| compound | symmetry | theory | mass per unit volume [g/cm³] | E_hull (compound itself excluded from the hull) [meV per atom] | DOS at the Fermi level [per eV per atom] |
|---|---|---|---|---|---|
| HoFe₄Ge₂ | P4₂/mnm, no. 136 | r2SCAN | 8.41 | 65 | 0.50 |